| Crystal | System | Theory | Remark | CQ(³³S) [MHz] | Spin-up minus spin-down electron count in the atom's Voronoi cell [electrons] |
|---|---|---|---|---|---|
| m-HfO2 | complex formed by nitrogen replacing oxygen and sulfur replacing oxygen, charge 0, spin 1/2, on the O site with 4 Hf at a mean 2.20 Å and the O site with 3 Hf at a mean 2.08 Å, about C1 symmetry, nucleus: S with 5 Hf at 2.43 to 3.07 Å, 1 N at 2.49 Å and 3 O at 2.62 to 2.72 Å, part of the defect, 2.49 Å from the atom with the most spin | r2SCAN on HSE06 geometries | this charge is never the stable one | -17.9 | 0.374 |